Computed values

compound; case; theory; remark; result
adsorbate-free Cu (111) facet; "Br atom (bonded to Zr, and to Cu of the surface; one of 2 alike) of intact adsorbed ZrBr4, coverage 1.14 per nm²"; PBEsol ΔSCF on r2SCAN+rVV10 geometries; not checked against measurements; core-level Br 3d5/2 binding-energy shift (relative to Br bonded to Zr in gaseous ZrBr4, after adding the adsorbate-free surface's work function) -2.20 eV
AlN(0001), with NH2 on three in four of the top Al atoms and NH3 on the rest; "Br atom (no bond to the surface; accepting 3 H bonds from N) of reacted HBr (split into Br (with no bond to the surface) and H (on N)), coverage 1.00 per nm²"; r2SCAN ΔSCF on r2SCAN+rVV10 geometries; "not checked against measurements; the slab has an unscreened polarization field; other products may be lower"; "core-level Br 3d5/2 binding-energy shift (relative to Br bonded to H in gaseous HBr) -6.20 eV; initial-state part of the Br 3d5/2 shift (relative to Br bonded to H in gaseous HBr) -4.08 eV; final-state (screening) part of the Br 3d5/2 shift (relative to Br bonded to H in gaseous HBr) -2.12 eV"
clean RuAl(110); "Br atom (bonded to 2 Ru of the surface; one of 2 alike) of reacted Br2 (split into 2 × Br (on Ru)), coverage 1.00 per nm²"; RPBE ΔSCF on r2SCAN+rVV10 geometries; "not checked against measurements; other products may be lower"; core-level Br 3d5/2 binding-energy shift (relative to Br bonded to Br in gaseous Br2, after adding the adsorbate-free surface's work function) -3.72 eV
hydroxylated (0001) surface of α-Al2O3 with a bridging OH density of 15.3 nm⁻²; "Br atom (bonded to Sn; accepting an H bond from O; one of 4 alike) of intact adsorbed SnBr4, coverage 0.73 per nm²"; HSE06 ΔSCF on r2SCAN+rVV10 geometries; "not checked against measurements; a bond of the surface opens; less sure, as electrons probably drifted into a level that the hole pulls down"; core-level Br 3d5/2 binding-energy shift (relative to Br bonded to Sn in gaseous SnBr4) -2.64 eV